Calculated properties

DFT-r2SCAN gives TmTiGe in P4/nmm, #129 a reflectance at 450 nm of 54 %, a reflectance at 550 nm of 47 %, a reflectance at 633 nm of 45 % and a reflectance at 650 nm of 43 %.